First-principles data

Within r²SCAN on HSE06 geometries, a defect pair of Ti incorporated on the In sublattice and Mg incorporated on the In sublattice in c-diindium trioxide (charge +1, spin 1/2, on the In site with 6 O at a mean 2.18 Å and the In site with 6 O at a mean 2.19 Å, about C1 symmetry, nucleus: Mg with 6 O at 2.07 to 2.48 Å, part of the defect, 2.48 Å from the atom with the most spin) (remark: a lower, rearranged state exists; the isotropic part lacks core polarization) is found to have an isotropic hyperfine constant a(²⁵Mg) of 0.53 MHz and an anisotropic ²⁵Mg hyperfine coupling constant b (A∥ = a + 2b) of -0.14 MHz.

Within r²SCAN+rVV10, Sr-substituted polar orthorhombic Hf0.5Zr0.5O2 with Sr on 3.12% of cation sites and 1.56% of the O sites vacant to compensate it ((111) film, -1% epitaxial strain, one Zr16Hf15SrO63 SQS supercell) is found to have an average Bader charge per O atom of -1.35 e.

Within RPBE, Nb_5 cluster on the clean Ti-terminated TiN(111) surface (minimum-energy configuration found, non-reacted with the surface) (remark: the same calculation in r2SCAN+rVV10 missed its lab check; the slab's magnetism may be an artefact) is found to have a formation energy per atom relative to the bulk metal of 0.61 eV, a per-atom atomization energy of the supported cluster, to free atoms and the bare surface of 5.78 eV and a dissociation energy into adsorbed 3-atom and 2-atom clusters of 0.83 eV.

Within ωB97M-V/SMD//B3LYP-D4, the aqueous cleavage of the Cd-Te bond of Cd(OH)(H2O)2-TeH (a cluster model of CdTe) by HCl (3 further explicit waters, etchant at 1 mol/L, its parts already together, a path on which the metal first binds the new group) (remark: this method missed its lab check; the metal has fewer neighbors than in many solids, so may react far more easily than its film; the metal may hold too few waters; ωB97M-V's barriers on metals are below measured ones) is found to have a gas-phase electronic component of the free-energy barrier at 25 °C of 109.8 kJ/mol, a continuum solvation contribution to the Gibbs energy of activation at 25 °C of -46.3 kJ/mol, a zero-point correction to the Gibbs free energy barrier at 25 °C of -5.8 kJ/mol, a thermal enthalpy contribution to the Gibbs free energy of activation at 25 °C of 0.4 kJ/mol and a ΔG‡ − ΔH‡ at 25 °C (entropic term, −TΔS‡) of -1.1 kJ/mol.

CH4 adsorbed on H-terminated Ge(110), with one H on each top Ge atom (intact molecule, surface coverage 0.74 nm^-2) was studied in rev-vdW-DF2//r²SCAN+rVV10 (remark: not checked against measurements), where its adsorption energy E_ads (negative = exothermic) equals -0.10 eV.

Within PBEsol on HSE06 geometries, Ru on Ti's site in rutile TiO2 (P42/mnm) (charge +2, spin 1, about C2 symmetry) is found to have a combined contribution of all oxygen atoms to the net spin magnetisation of 0.74 electrons, a combined contribution of all ruthenium atoms to the net spin magnetisation of 1.16 electrons and a combined contribution of all titanium atoms to the net spin magnetisation of 0.10 electrons.

the reaction Si2Cl6* → 2 SiCl3* on Si-terminated CoSi2(111) precovered with 3.6 CO per nm² (simulation cell of 1.12 nm² in the surface plane) was studied in harmonic transition-state theory on RPBE//rev-vdW-DF2 (remark: only an estimate, as no saddle converged; may be too fast, as any rise to the separated fragments isn't counted), where its log10 γ (reaction probability per gas-phase collision with the surface, no blocking by the layer, 300 °C) equals -27.5.

Within DFT-HSE06, a defect pair of a vacancy on the Al sublattice and Zn incorporated on the Al sublattice in aluminium nitride (charge 0, spin 1, about Cs symmetry, nucleus: Al with 4 N at 1.87 to 1.88 Å, 3.82 Å from the atom with the most spin, mean of 2 alike) (remark: the ground state is unsure; may be spin-contaminated; the isotropic part lacks core polarization) is found to have a smallest-magnitude principal component of A(²⁷Al) of -12.8 MHz, an intermediate-magnitude principal value of the ²⁷Al hyperfine tensor of -14.4 MHz and an aluminum-27 A-tensor principal value with the largest magnitude of -15.2 MHz.

An Ag interstitial in rhombohedral lanthanum aluminium oxide (R-3c, rhombohedral) (μ_i = μ_i(pure element) for every species) was studied in DFT-HSE06 (remark: a lower state may be missing; the guest may have taken a host atom's site; not converged with the cell's size; not checked against measurements), where its energy of formation for net charge -1 with the electron chemical potential at the VBM equals 15.29 eV.

The reaction O-H* + GaMe3 → O-GaMe2* + CH4 (first ligand exchange) on monoclinic HfO2(-111), hydroxylated with 2.3 nm⁻² terminal OH, 2.3 nm⁻² bridging OH and 2.3 nm⁻² H2O (1.31 nm² slab cell) was studied in r²SCAN+rVV10, where its ΔE_ZPE of the TS with respect to the separated reactants equals -0.07 eV and its zero-point energy correction to the reaction energy from the separated reactants to the separated products equals -0.01 eV.

Al on Si's site next to interstitial H in α-quartz SiO2 (P3221) (net spin 1 μB at charge -1 and 0 μB at charge -2) was studied in DFT-HSE06 (remark: one charge is never the lowest (negative U); the pair isn't bound at some charges; such energies were too low in their lab check), where its vertical optical transition energy for electron ionization at q = -2 equals 4.50 eV and its E_em for hole capture at q = -2 (vertical, if radiative) equals 3.33 eV.

The reaction N-H* + Al(iBu)3 → N-Al(iBu)2* + isobutane (first ligand exchange) on β-Si3N4(0001) surface with 6.0 NH2/nm² and 6.0 NH/nm² (periodic cell with a 1.50 nm² cross section) was studied in r²SCAN+rVV10, where its position of the slab's highest filled level on the vacuum scale following the reaction and release of any volatile product equals -4.44 eV, its vacuum-referenced LUMO level of the slab after the step and desorption of any gaseous product equals -0.89 eV and its net change over the step in the simulation cell's out-of-plane dipole (positive outwards, initial surface to final surface, any gas-phase product removed) equals -0.16 e Å.

Ga diffusion via vacancies in trigonal Al3Ni2 (P-3m1, trigonal) (occupying the Ni lattice site, associated with a missing Ni atom) was studied in DFT-r2SCAN, where its Bader charge of Ga in the lowest-energy configuration equals -1.46 e, its magnetic moment of Ga in the lowest-energy state equals 0 μ_B, its defect-induced volume change upon relaxation, lowest-energy state equals 4.6 Å³, its shortest Ga-Al distance in the lowest-energy state equals 2.52 angstrom and its shortest Ga-Ni distance in the lowest-energy state equals 2.59 angstrom.

Within binary-encounter-Bethe (BEB) theory on G0W0 levels//ωB97X-D3(BJ), gaseous Mo(EtCp)2H (name: bis(ethylcyclopentadienyl)hydridomolybdenum) (remark: not checked against measurements) is found to have a total electron ionization cross section at 50 eV of 43.0 Å², a total electron ionization cross section at 70 eV of 44.6 Å², a total electron ionization cross section at 100 eV of 42.8 Å², a total electron ionization cross section at 200 eV of 33.3 Å², a total electron ionization cross section at 500 eV of 19.3 Å² and a total electron ionization cross section at 1000 eV of 11.6 Å².

Within DFT-r2SCAN, Si incorporated on the C sublattice in cubic zirconium(IV) carbide (Fm-3m, cubic) (remark: not checked against measurements) is found to have a solution energy of Si relative to bulk Si and diamond of 2.77 eV.

Within LAK on r²SCAN geometries, an O atom (of a hydroxyl; neighbours Ga at 1.86 Å (which has 4 O), Ga at 2.04 Å (5 O); H at 1.007 Å; 1.01 Å from the defect) at interstitial H (charge +1; as a hydroxyl; nearest metals Ga at 2.3 Å, Ga at 2.5 Å, Zn at 2.6 Å, Ga at 2.6 Å and Zn at 3.1 Å) in amorphous Ga-Zn oxide (Ga:Zn = 5:1) (remark: such values missed their lab check; a learned potential made the glass) is found to have an oxygen-17 quadrupolar coupling C_Q of 5.24 MHz and an electric-field-gradient (EFG) asymmetry η of 0.61.